With HSE06 with spin-orbit coupling where it matters, at 300 K, we obtain for marcasite-type ruthenium diphosphide a density-of-states mass of the holes in HSE06 of 0.84 mₑ.
With DFT (r2SCAN), we obtain for a dilute Cu impurity in Co₁₃Ga₃ (#38) a heat of solution of Cu of 0.17 eV, a heat of solution of Cu at saturation of 0.17 eV, a change of volume by one atom of Cu of -2.3 Å³ and an excess of the heat at saturation over that from the element of 0.00 eV.
Calculations on the Zr₅TaSi₄ (100) surface (#83) with r²SCAN+rVV10 yield a surface energy of 2.4 J/m².
Calculations on CuMg2InSe4 (Pmn21) with DFT (r2SCAN) yield an energy of formation of -1.0 eV per atom.
With DFT (r2SCAN), we obtain for the (211) surface of Fe3B2 (P4/mbm) a surface energy of 2.7 J/m².
With DFT (r2SCAN), we obtain for Ca₂Nd₂NiMnO₈ (#67) a density of 5.90 g/cm³, an energy above competing phases of 59 meV/atom and a states at Fermi level of 0.06 per eV per atom.
With DFT (r2SCAN), we obtain for the CaPtGe₂ (105) surface (#71) a work function of 3.9 eV.
With DFT (r2SCAN), we obtain for the La₄N₃F (201) surface (#65) a surface energy of 0.7 J/m².
Calculations on the NdGaTe₂ (010) surface (#63) with r²SCAN+rVV10 yield a work function of 4.4 eV.
Calculations on Fe at an interstitial site (Feᵢ) in SrGd₂O₄ (#62) with DFT (r2SCAN) yield a binding energy of one added Fe atom of -4.39 eV, a volume that one added Fe atom takes up of 22.5 Å³ and a change of the cell's net moment with one Fe atom added of 2 μB.
Calculations on Ag at an interstitial site (Agᵢ) in InSiAs (#44) with a hydrogen-like model (on r²SCAN+rVV10's band mass) (remark: a hydrogen-like estimate) yield a defect's donor level, below the conduction-band bottom of 0.02 eV and a defect's deepest level, from the nearer band edge of 0.02 eV.
With DFT (r2SCAN), we obtain for FeGa₈(BF₃)(BF₄)₇ (#1) (remark: the magnetic order is undecided) a largest atomic moment of 2.86 μB, a magnetisation of 0.05 T and a lead of parallel spins over the best other order of 0.0 meV per magnetic atom.
With r²SCAN with the RPA's correction, we obtain for a neutral missing C atom (VC) in Zr₂TiC₂ (#12) an energy of a vacancy of the most electronegative element with the RPA's correction of 2.29 eV.
With DFT (r2SCAN), we obtain for the (01-1) surface of Mg3Ga3N5 (P-1) a surface energy of 1.0 J/m².
With the study of a defect (r²SCAN, against HSE06's band edges), we obtain for Bi-site Cr (CrBi) in Aurivillius-phase strontium bismuth tantalate (#36) a defect's formation energy in mid-gap, under the growth that favours it of 1.76 eV.
Calculations on PtVO4 (Cmmm) with DFT (r2SCAN) yield a theoretical band gap of 0.0 eV.
With DFT (r2SCAN), we obtain for the Ni₃IrSi₄ (101) surface (#6) (spin-restricted) a surface energy of 2.1 J/m².
Calculations on Ca₂GaSbO₆ (#148) with DFT (r2SCAN) yield an energy of formation of -2.5 eV per atom.
Calculations on Cu11V6O26 (P-1) with r²SCAN+U yield an energy of formation of -1.6 eV per atom.
With r²SCAN+rVV10, we obtain for Li₃Au (#225) (remark: with most of the surface rearranged) an elongation of the equilibrium shape of 1, a flatness of the equilibrium shape of 1, a mean surface energy of the equilibrium shape of 0.759 J/m², a formation energy of a 5 nm particle of -0.265 eV per atom and a sphericity of the equilibrium shape of 0.98.
Calculations on chalcopyrite zinc tin arsenide with hybrid DFT (HSE06) yield a theoretical band gap of 0.8 eV. When ZnSnAs2 (I-42d) is measured, the band gap is 0.73 eV.
With DFT (r2SCAN), we obtain for Sr₂Cu₅Al₅ (#38) a net moment of 0.0 μB per atom.
Calculations on CsLa₃O₅ (#62) with DFT (r2SCAN) yield an elongation of the equilibrium shape of 1.37, a flatness of the equilibrium shape of 1.28, a share of the equilibrium shape on its main form of face of 54 %, a mean surface energy of the equilibrium shape of 0.59 J/m², a formation energy of a 5 nm particle of -3.134 eV per atom and a sphericity of the equilibrium shape of 0.89.
Calculations on Na₃Co(CO₃)(PO₄) (sodium cobalt carbonophosphate) (#11) with r²SCAN+U yield a theoretical least direct gap of 3.70 eV.
Calculations on Sr₁₆LaSc₇W₈O₄₈ (#2) with r²SCAN+U (remark: the magnetic order is undecided) yield a largest atomic moment of 0.44 μB, a magnetisation of 0.09 T and a lead of parallel spins over the best other order of 0.0 meV per magnetic atom.
With RPBE, we obtain for the Zr₄Ru₇Ge₆ (111) surface (#229) an adsorption energy of H by RPBE of -0.73 eV, an adsorption energy of NH2 by RPBE of -0.70 eV and an adsorption energy of H less that of NH2 by RPBE of -0.03 eV.
With DFT (r2SCAN), we obtain for Bi₂MgHfO₆ (#146) a bulk modulus of 87 GPa.
Calculations on Na3Ga3Te2O12 (Ia-3d) with hybrid DFT (HSE06) yield a theoretical band gap of 4.0 eV.
With r²SCAN+rVV10, we obtain for La₂Ga₂Si (#63) an energy of formation of -0.8 eV per atom.
With DFT (r2SCAN), we obtain for YMg₂Au₃ (#164) a net moment of 0.0 μB per atom.
Calculations on Ba₂CoO₄ (#14) with DFT (r2SCAN) yield a bulk modulus of 64 GPa.
With DFT (r2SCAN), we obtain for the Cu₂SiTeS₂ (310) surface (#36) a surface energy of 0.3 J/m².